An In atom occupying a Hf lattice site complexed with an interstitial Li atom (In_Hf–Li_i) in monoclinic HfO2 (space group P21/c) (charge -1, spin 1/2, about C1 symmetry, nucleus: Hf with 7 O at 2.07 to 2.24 Å and 1 Li at 2.53 Å, with the most spin) was studied in PBEsol on HSE06 geometries (remark: hardly checked against measurements for such a metal; this charge is never the stable one; the orbital term is left out, and may be large; the isotropic part lacks core polarization), where its ¹⁷⁷Hf isotropic hyperfine parameter a_iso equals -7.97 MHz and its ¹⁷⁷Hf dipolar HFC A_dip (A∥ = A_iso + 2A_dip) equals 6.71 MHz.